DFT results

Crystal  Space group  Case  Functional  Maximum first-shell bond length around sulfur [angstrom]  Mean transverse strain ε_trans [%]
CdMnS2  Cm  -0.8% uniaxial strain along [010]  GGA-PBEsol  2.521  0.298